We ran DFT (r2SCAN) on Sr2PtNpO6 [C2/m] and found that its electron effective mass m* is 1.80 mₑ. When IrSe2 [Pnma] is calculated with DFT (r2SCAN), the imaginary part of the interband dielectric function at 3 eV is 15 and the imaginary part of the interband dielectric function at 5 eV is 8.5.